DFT results

Calculations on BaSrNb2O6 (P4/mmm) with SevenNet-l3i5 (machine-learned potential) yield an E_f of -2.76 eV per atom.